DFT results

Neutral Te on the Ga site (TeGa) in a sheet of GaTe (36-atom cell, Ga-rich) was studied in WC (remark: doubtful: it includes the strain energy of another functional's geometry), where its defect formation enthalpy ΔHf equals 2.81 eV.